Computed values

Compound, Space group, System, Functional, Remark, Result
reaction Ni(EtCp)2* → Ni(cyclo[C(CHCH3)CHCHCHCH])(EtCp)* + H* on Ni/Si-terminated NiSi(111) precovered with 1.3 (EtCp) per nm², -, 1.54 nm² cell, RPBE//rev-vdW-DF2, the clean surface's cell may differ in width, ΔETS relative to the clean surface (gas-phase reference for both) 0.31 eV
(101) surface of α-cristobalite SiO2 with 4.9 Q³ silanols/nm², -, "gain peak (mostly the O-H stretch of hydrogen-bonded OH bonded to Si) in the infrared difference spectrum (after less before, reacting groups only, field normal to the surface, 20 cm-1 line width) of the step O-Hf(OMe)3* → O-HfH(OMe)2* + H2C=O (earlier: Hf(OMe)4 monomer binds at O-H and loses OMe as MeOH), 1.6 nm² cell", r2SCAN+rVV10, not checked against measurements; the product may have lower forms, IR intensity gained per cell (single-line equivalent at equal height) 280 km/mol
interstitial hydrogen near the GeO2/Ge(111) heterointerface, -, "2.2 Å into the amorphous GeO2 from interface 1, bonded to 1 O at charge +1, bonded to 1 O at charge -1, Fermi level at the VBM of Ge, against H2 molecules", HSE06, one site in one model; not checked against measurements, formation energy for a defect charge of +1 -0.25 eV
(10-10) face of β-Si3N4 with 4.5 × 10¹⁴ NH2/cm² and 4.5 × 10¹⁴ NH/cm², -, "recoil ejection of N from the surface, kick along the outward normal to the N atom, which has 3 N-Si bonds to the surface and lies 2.70 Å below the highest atom, 1.32 nm² cell at 0 K, one trajectory after a recoil of 17.59 eV", r2SCAN molecular dynamics, -, perpendicular kinetic energy E⊥ of N at 47.71 fs 1.45 eV; perpendicular kinetic energy E⊥ of N at 59.71 fs 1.38 eV; perpendicular kinetic energy E⊥ of N at 71.71 fs 1.36 eV
otherwise H-passivated 4H-SiC (11-20) surface, -, "reaction SiCl3CH3(g) → SiCl2CH3* + Cl* (dissociative adsorption; SiCl2CH3 goes to the C atom and Cl to the Si atom) at two bonded surface atoms (bare Si and bare C), 1.07 nm² cell", transition-state theory on r2SCAN+rVV10, this method missed its lab check on barriers, "log10 of the barrier-crossing rate in s⁻¹ per vacant site from the gas phase at 1100 °C and 1 Torr 0.6; log10 of the barrier-crossing rate in s⁻¹ per vacant site from the gas phase at 1350 °C and 1 Torr 0.7; log10 of the barrier-crossing rate in s⁻¹ per vacant site from the gas phase at 1600 °C and 1 Torr 0.8; log10 surface reaction rate constant (s⁻¹, from the adsorbed state, 1100 °C) 9.5; log10 surface reaction rate constant (s⁻¹, from the adsorbed state, 1350 °C) 9.8; log10 surface reaction rate constant (s⁻¹, from the adsorbed state, 1600 °C) 10.1"
Sc in place of one Ni atom in the top plane of the ferromagnetic Ni(111) surface, -, -, r2SCAN+rVV10 on rescaled rev-vdW-DF2 geometries, the same calculation in rev-vdW-DF2 missed its lab check on pure metals, E_f(Sc_Ni) vs. solid Sc and FM bulk Ni -1.60 eV; segregation energy E_seg with respect to the same type of site at a depth of 4.0 Å (negative if this site is favoured) -1.00 eV
initially bare (100) surface of ZrN after replacing 2.4 N per nm² with 3 Cl each, -, "reaction N(surface) + 3/2 Cl2(g) → 3 Cl(surface) + 1/2 N2(g), 0.84 nm² cell", RPBE//r2SCAN+rVV10, not checked against measurements, mean energy of reaction for building up this coverage from zero -4.90 eV
molybdenum, Im-3m, "Si_Mo + N_i defect complex, 108-site supercell, 2.72 Å apart, sharing no host neighbours, N beside 5 Mo", r²SCAN, -, d_min(N-Mo) 1.92 angstrom
interstitial F diffusion along the (011) twin boundary in C54-type TiSi2, -, with a the shortest axis and c the longest, PBEsol, not checked against measurements; some host atoms leave their sites in the lowest form, energy change on moving the defect from bulk TiSi2 to the boundary (negative if energetically favourable) -1.19 eV
"silicon (100) surface (2×1) whose dimers each carry one hydrogen atom and one NH2 group, with all the groups on the same side of the row", -, "C atom (bonded to 2 H, C and Al; one of 3 alike) of intact adsorbed AlEt3, coverage 0.85 per nm²", PBEsol ΔSCF on r2SCAN+rVV10 geometries, "its lab check passed, but had no case like this", BE(C 1s) relative to E_vac of the surface prior to adsorption (single-line experimental calibration) 287.35 eV
A-lanthanum(III) oxide, -, Fe_La center, r²SCAN, -, "nearest-neighbor Fe-O distance (charge state +3) 1.69 angstrom; distance of the Fe atom from the lattice site, charge +3 0.67 angstrom; nearest-neighbor Fe-O distance (charge state +2) 1.72 angstrom; distance of the Fe atom from the lattice site, charge +2 0.80 angstrom; nearest-neighbor Fe-O distance (charge state +1) 1.78 angstrom; distance of the Fe atom from the lattice site, charge +1 0.78 angstrom"
In-As acid-hydrolysis TS2 of the InAs cluster model In(OH)2(H2O)-AsH2 with H3O⁺ in water, -, "3 further explicit waters, etchant at 1 mol/L, hydrolysis; at this point: In-As breaks", ωB97M-V/SMD//B3LYP-D4, -, Wiberg bond index of the In–As bond to the leaving group 0.24; leaving As atom charge (IAO) 0.20 e
gas-phase ion-pair formation e⁻ + La(NH2)(NEtMe)2 → La(NEtMe)2⁺ (rearranged) + NH2⁻ + e⁻, -, -, ωB97M-V//ωB97X-D3(BJ), not checked against measurements, 0 K thermochemical threshold energy 7.80 eV
amorphous InGaZnO_x (In/Ga/Zn molar ratio 5/1/6), -, "O atom (bonded to 2 In and 2 Zn; 3.17 Å from the defect) at an O vacancy holding one H (charge +1; as H on metal; the missing O was bonded to 2 In and 2 Zn; nearest metals Zn at 1.7 Å, In at 2.0 Å, In at 2.6 Å, Zn at 2.8 Å and Zn at 3.0 Å)", LAK on r2SCAN geometries, such values missed their lab check; a learned potential made the glass, oxygen-17 quadrupolar coupling C_Q -1.78 MHz
Zn2SnO4 (P4122) with 6.25% of the Zn sites occupied by Ta (1.5×10²¹ cm⁻³), -, "periodic array of neutral dopants, site beside 6 O, at the undoped r2SCAN lattice, site symmetry 1, no spin-orbit coupling", TASK on r2SCAN geometries, not checked against measurements; its carriers are neither clearly free nor bound, "average position of the lowest majority-spin Ta d state in the conduction band above E_VBM 3.44 eV; E_min(Ta d, majority spin, CB) − E_VBM 3.42 eV; lowest majority-spin Ta d CB resonance, upper edge above Ev 3.46 eV; lowest majority-spin Ta d-level occupancy in the CB 97 %; fraction on Ta of the lowest Ta d level in the majority-spin conduction band 74 %"
SrRuO3/t-PbTiO3 (P4mm)/SrRuO3 (001) junction with SrO-terminated electrodes at zero bias (short circuit), -, "17 cation planes thick, ending in TiO2, cubic perovskite SrRuO3 strained to fit the film, abrupt single-domain model, with Al in place of all the outermost cations at its top interface, polarized toward the top interface, reached by spontaneous reversal from the opposite polarity", r2SCAN+rVV10, "not checked against measurements; sensitive to spin; carriers spilled into the film in r2SCAN+rVV10, so barriers and fields reflect a pinned band edge, not the interface; sensitive to spin in the reference capacitor; a band edge is near the Fermi level in r2SCAN+rVV10, so carriers may spill into the film in the reference capacitor", shift of the top interface's electron barrier from the stoichiometric interface's (with the stoichiometric capacitor polarized the opposite way) -0.36 eV
"hydroxylated wurtzite ZnO(10-10) (OH_t 3.0 nm⁻², OH_br 3.0 nm⁻², H2O 3.0 nm⁻²)", -, "N atom (in C8H25HfN4; bonded to 2 C and Hf; one of 3 alike) of reacted Hf(NMe2)4 (turned into C8H25HfN4 (with H from the slab, on O)), coverage 0.75 per nm²", HSE06 ΔSCF on r2SCAN+rVV10 geometries, not checked against measurements; other products may be lower, N 1s binding energy shift relative to N bonded to 2 C and one Hf in gas-phase TDMAH -0.54 eV
reaction [Cu(H2O)4]⁺ + C7H3NO4²⁻ ⇌ [Cu(C7H3NO4)(H2O)2]⁻ + 2 H2O in aqueous solution, -, "ligand, in any protonation state: dipicolinate", r2SCAN-D4/SMD//B3LYP-D4 with 12 explicit outer waters, the same calculation in ωB97M-V/SMD missed its lab check; the method's mean absolute error on like measurements is 2.9 log units; a structure keeps a stray imaginary mode, common logarithm of the equilibrium binding constant at 25 °C 11.8
ordered GeSe0.25S0.75, P-1, "As_i center, an ordered alloy, with the pure elements as reservoirs", r2SCAN+rVV10 with HSE06 band edges, a lower state may be missing; not checked against measurements, defect formation energy with EF halfway between the VBM and CBM 1.50 eV; thermodynamically stable charge state at EF = E_VBM + Eg/2 -1 e
interstitial H near the interface of Al2O3 on In0.5Ga0.5As(110), -, "0.2 Å into the amorphous Al2O3 from interface 2, the lower (110) face of In0.5Ga0.5As against Al2O3, bonded to 1 As at charge +1, bonded to 1 Al + 1 Ga at charge -1, Fermi level at the VBM of In0.5Ga0.5As, against H2 molecules", HISS, "one site in one model; the H stays a proton, with its electrons on the stack's own atoms; not checked against measurements", formation energy for a defect charge of 0 0.72 eV
Ir, Fm-3m, "cleavage through a sheet of Ga on Ir sites in the (111) plane, 3.91 Ga per nm² or 1 per 4 primitive cells of the plane, neutral cell, cut between atomic planes 2.22 Å apart", PBEsol on rescaled r2SCAN geometries, not checked against measurements, "change in rigid work of separation per Ga atom relative to the pure crystal -0.51 eV; critical stress σc for rigid cleavage, estimated at the r²SCAN peak-stress opening 40.9 GPa; relative shift of the maximum traction from the pure-crystal value, estimated at the opening of maximum traction in r2SCAN -8.6 %"
missing O atom near the interface of a HfSiO4 film on Si(001), -, "0.8 Å into the amorphous HfSiO4 from interface 1, the upper (001) face of Si against HfSiO4, at a site bonded to 2 Si", r²SCAN, one site in one model; shallow levels aren't counted; a nearby site is lower; a lower state of another sort isn't counted, charge state of lowest formation energy over the whole Si band gap 0.00 e
indium gallium zinc oxide, P2/m, "Hf_In-V_Ga associate, with its cations ordered, on the In site with 6 O neighbours at a mean 2.19 Å, net spin 2 μB at charge 0 and 1 μB at charge -1", r²SCAN, one charge is never the lowest (negative U); such energies were too low in their lab check, "vertical emission energy for radiative electron capture at charge state 0 0.99 eV; vertical valence-band-to-defect transition energy, initial charge 0 0.80 eV"
amorphous InGaO_x (In/Ga = 1/5), -, "O atom (bonded to 1 In and 3 Ga; to 3 Ga without the defect; 2.74 Å from the defect) at interstitial H (charge -1; as H on metal; nearest metals Ga at 1.5 Å, Ga at 2.7 Å, Ga at 2.8 Å, Ga at 2.9 Å and Ga at 3.1 Å)", r²SCAN, "not checked against measurements; a learned potential made the glass; usually not the lowest form at this charge; without the cell's charged background, about 0.2 eV higher per unit of positive charge; with the core hole its sign may differ", "initial-state O 1s core-level shift (CLS) from the mean O binding energy in the defect-free film 0.28 eV; O 1s BE shift (initial state only, same atom, defective minus pristine) -0.02 eV"